Calculated properties

We ran r2SCAN + transition-state theory on H at an interstitial site in amorphous In-Ga-Zn oxide (In:Ga:Zn = 2:2:1 at. ratio) (simulation cell of 168 atoms, sample ID 8) (remark: a learned potential made the glass; the activation energy is too high, to judge by measurements) and found that its activation energy Ea for diffusion of the defect with charge +1 between 100 and 400 °C is 1.00 eV and its log10 D0 (cm²/s), q = +1, 100–400 °C is -1.7.

We ran HSE06 (relaxed in HSE06) + transition-state theory with r2SCAN prefactors on interstitial H in amorphous SnO2 (156-atom sample no. 4) (remark: a learned potential made the glass; the activation energy is too high, to judge by measurements on In-Ga-Zn oxides) and found that its activation energy Ea for diffusion of the defect with charge +1 between 100 and 400 °C is 1.21 eV and its log10 D0 (cm²/s), q = +1, 100–400 °C is -1.8.